Simulation summary

Nb3Al2Mo4 (P-3m1, no. 164), under uniaxial strain of -4.5% in the [1-100] direction | WC | electronic DOS in a window of about ±0.2 eV centered on the Fermi energy 0.637 states/eV per atom
Sc3Ru2Pt (P4/mmm, no. 123) | r²SCAN | electronic DOS in a window of about ±0.2 eV centered on the Fermi energy 0.421 states/eV per atom
HfTa3V4 (P4/mmm, no. 123), at the lattice parameters of HfTa3Mo4 | GGA-PBEsol | electronic DOS in a window of about ±0.2 eV centered on the Fermi energy 1.865 states/eV per atom
NiTa2Se6 (C2/m), at 2 GPa | rVV10 | electronic DOS in a window of about ±0.2 eV centered on the Fermi energy 0.205 states/eV per atom
Fe5Ga (P-3m1, no. 164) | BEEF-vdW | electronic DOS in a window of about ±0.2 eV centered on the Fermi energy 0.732 states/eV per atom | spin polarization around the Fermi energy -32.99 % | largest local magnetic moment (spin contribution) 2.463 Bohr magnetons
TaNb2S3Se3 (P3m1, no. 156) | r2SCAN+rVV10 | electronic DOS in a window of about ±0.2 eV centered on the Fermi energy 0.598 states/eV per atom
Hf3TaCu4 (P4/mmm, no. 123) | HLE17 | electronic DOS in a window of about ±0.2 eV centered on the Fermi energy 0.948 states/eV per atom
Pt5PbP (P4/mmm), +2.4% biaxial strain in the (110) plane | HSEsol+SOC | electronic DOS in a window of about ±0.2 eV centered on the Fermi energy 0.300 states/eV per atom
cubic NbC | GGA-PBEsol | electronic DOS in a window of about ±0.2 eV centered on the Fermi energy 0.359 states/eV per atom | Fermi-surface average of vF 8.202 10⁵ m/s
TaW3C2N2 (Cm, no. 8), under uniaxial strain of -1.6% in the [001] direction | r²SCAN | electronic DOS in a window of about ±0.2 eV centered on the Fermi energy 0.199 states/eV per atom | strain energy 5.638 meV per atom | stress along the uniaxial loading direction (positive for tension) -10.88 GPa
CoNi5Si3 (I-4m2), on the lattice of CoPt5Si3 | HSE12s | electronic DOS in a window of about ±0.2 eV centered on the Fermi energy 0.249 states/eV per atom
alpha-Ta2C (P-3m1, no. 164) | v2-sregTM | electronic DOS in a window of about ±0.2 eV centered on the Fermi energy 0.243 states/eV per atom
MoRu2Zn (Fm-3m) | HSE | electronic DOS in a window of about ±0.2 eV centered on the Fermi energy 0.113 states/eV per atom | shear modulus (VRH average) 122.8 GPa | Hill-averaged Young's modulus 320.6 GPa | single-crystal elastic constant C11 417.2 GPa | single-crystal elastic constant C12 203.2 GPa | single-crystal elastic constant C44 134.6 GPa
Sn2C5Si (Pmm2) | DFT-LDA | electronic DOS in a window of about ±0.2 eV centered on the Fermi energy 0.248 states/eV per atom
Nb2AlC MAX phase (P63/mmc), +2.4% shear strain between [1-100] and [11-20] | DFT-LDA | electronic DOS in a window of about ±0.2 eV centered on the Fermi energy 0.403 states/eV per atom
CoPt2Pd2 (I4/mmm, no. 139), 15 GPa | PBEsol+SOC | electronic DOS in a window of about ±0.2 eV centered on the Fermi energy 1.245 states/eV per atom | largest local magnetic moment (spin contribution) 1.800 Bohr magnetons | max. abs. orbital moment on a single atom 0.048 Bohr magnetons
HgSnBi2 (Pmmn, no. 59) | optB88-vdW | electronic DOS in a window of about ±0.2 eV centered on the Fermi energy 0.485 states/eV per atom
W2ReS4Se2 (Cm, no. 8), 2 GPa | BEEF-vdW | electronic DOS in a window of about ±0.2 eV centered on the Fermi energy 0.506 states/eV per atom
Ba2PtPdSi4 (Amm2, no. 38) | r²SCAN | electronic DOS in a window of about ±0.2 eV centered on the Fermi energy 0.308 states/eV per atom
CePtSi (I41md), at 1.5 GPa | r²SCAN | electronic DOS in a window of about ±0.2 eV centered on the Fermi energy 1.512 states/eV per atom
SrPdNiSi5 (Imm2) | AM05 | electronic DOS in a window of about ±0.2 eV centered on the Fermi energy 0.289 states/eV per atom
HfZrB4 (P6/mmm, no. 191), -3% biaxial (10-10) strain at constant perpendicular cell length | r²SCAN | electronic DOS in a window of about ±0.2 eV centered on the Fermi energy 0.095 states/eV per atom | strain energy 39.47 meV per atom | average in-plane stress (tensile positive) -22.41 GPa
MoCu3 (Pmmn) | GGA-PBEsol | electronic DOS in a window of about ±0.2 eV centered on the Fermi energy 0.874 states/eV per atom
YPtAlGe (Cmcm, no. 63), -1.5% equibiaxial strain in (001) | GGA-PBEsol | electronic DOS in a window of about ±0.2 eV centered on the Fermi energy 0.456 states/eV per atom | strain energy 4.388 meV per atom | average in-plane stress (tensile positive) -2.631 GPa